As$_{2}$Hf$_{2}$IrRh in Pm, silicon at the arsenic position, Wyckoff site 1b, x = 0.62, y = 0.5, z = 0.38, growth conditions minimizing the defect formation energy by r2SCAN with HSE06 band edges => ΔH$_{f}$ (E$_{F}$ = E$_{VBM}$ + E$_{g}$/2) 0.55 eV
GeO$_{6}$Te$_{2}$ in P2$_{1}$/c, nitrogen at the oxygen position, Wyckoff 4e, fractional coordinates (0.29, 0.15, 0.99), defect formation energy minimized over allowed chemical potentials by r2SCAN with HSE06 band edges => ΔH$_{f}$ (E$_{F}$ = E$_{VBM}$ + E$_{g}$/2) 3.35 eV
Sr6CaHf(BO3)6 in R-3, Si on B's site, in the growth that favours it most by r2SCAN with HSE06 band edges => ΔH$_{f}$ (E$_{F}$ = E$_{VBM}$ + E$_{g}$/2) 0.54 eV
Ba$_{2}$Na$_{2}$O$_{2}$S$_{4}$U in P-1, barium vacancy, at the allowed chemical potentials that minimize its formation energy by r2SCAN with HSE06 band edges (remark: further charges may be stable) => ΔH$_{f}$ (E$_{F}$ = E$_{VBM}$ + E$_{g}$/2) 1.54 eV
ZnRh2Se4 in Fd-3m, Rh on Zn's site, in the growth that favours it most by r2SCAN with HSE06 band edges => ΔH$_{f}$ (E$_{F}$ = E$_{VBM}$ + E$_{g}$/2) 0.63 eV
BaSe2 in C2/c, S on Se's site, in the growth that favours it most by r2SCAN+rVV10 with HSE06 band edges => ΔH$_{f}$ (E$_{F}$ = E$_{VBM}$ + E$_{g}$/2) 0.13 eV
N$_{10}$Si$_{7}$Sr in Pc, antisite nitrogen on the silicon sublattice, Wyckoff 2a (0.65, 0.38, 0.28), at the chemical potential limit that most favors the defect by r2SCAN with HSE06 band edges (remark: further charges may be stable) => ΔH$_{f}$ (E$_{F}$ = E$_{VBM}$ + E$_{g}$/2) 8.67 eV
Be$_{4}$SeTe$_{3}$ in P-4m2, selenium vacancy, at the allowed chemical potentials that minimize its formation energy by r2SCAN with HSE06 band edges => ΔH$_{f}$ (E$_{F}$ = E$_{VBM}$ + E$_{g}$/2) 3.13 eV
AgGaS$_{5}$Zn$_{3}$ in P1, antisite gallium on the zinc sublattice, Wyckoff 1a (0.5, 0.34, 1.0), at the chemical potential limit that most favors the defect by r2SCAN with HSE06 band edges (remark: further charges may be stable) => ΔH$_{f}$ (E$_{F}$ = E$_{VBM}$ + E$_{g}$/2) 0.14 eV
MoO$_{3}$ (molybdenum trioxide) in Pna2$_{1}$, hydrogen interstitial defect, at the allowed chemical potentials that minimize its formation energy by r2SCAN with HSE06 band edges => ΔH$_{f}$ (E$_{F}$ = E$_{VBM}$ + E$_{g}$/2) -0.62 eV
Ba$_{3}$N$_{8}$O$_{6}$P$_{6}$ in P-3, fluorine at the oxygen position, equilibrated with the crystal's decomposition phases by r2SCAN with HSE06 band edges (remark: further charges may be stable) => ΔH$_{f}$ (E$_{F}$ = E$_{VBM}$ + E$_{g}$/2) 2.05 eV
wurtzite-stannite CZTS, magnesium at the copper position, at the allowed chemical potentials that minimize its formation energy by r2SCAN with HSE06 band edges (remark: further charges may be stable) => ΔH$_{f}$ (E$_{F}$ = E$_{VBM}$ + E$_{g}$/2) 0.53 eV